Computed values

compound	symmetry	case	functional	result
HfNbN2	P-6m2	-	DFT (r2SCAN)	N(E) within ~0.2 eV of E_F 0.416 states/eV per atom; mean carrier speed at the Fermi energy 3.456 10⁵ m/s
PbSiN2	P3m1	-	PBE+D3(BJ)	orientationally averaged effective hole mass (harmonic average) 0.437 m_e
FeTeSe	Pmn2_1	+1.5% uniaxial strain along [010], other dimensions held	DFT (PBEsol)	lowest optical phonon frequency at Γ (imaginary shown as negative) 121.1 1/cm
Ti3SiO8	P2/m	-1.2% biaxial strain in the (001) plane	DFT (PBEsol)	a-axis length 4.437 Å; unit-cell edge length b 2.838 Å; c lattice constant 9.177 Å; ρ_calc 4.305 g/cm^3; ⟨d_NN⟩ 1.861 Å; d_min(Ti–first shell) 1.895 Å
CSi3	R3m	-	DFT (PBEsol)	volume per atom 14.1 A^3/atom
LuBiTi2O6	P4/mmm	at 4 GPa	DFT-LDA	N(E) within ~0.2 eV of E_F 0.577 states/eV per atom
MnNiTe2	R-3m	-	PET-OMat-S (machine-learned potential)	heat of formation -0.03 eV atom⁻¹
FePtNi6	P4/mmm	-	EAM (force field)	bulk modulus B 186 GPa